{"compound": "Ir4La3P4", "space_group": "Immm", "system": "substitutional Pt impurity at the Ir site (4-fold site), 1 in 12", "method": "HSE06", "substitution energy [eV]": 0.26}